First-principles data

Calculations on Si2GeO6 (space group C222) with r2SCAN meta-GGA yield an average distance between Ge and its 4 nearest neighbours of 1.727 Å.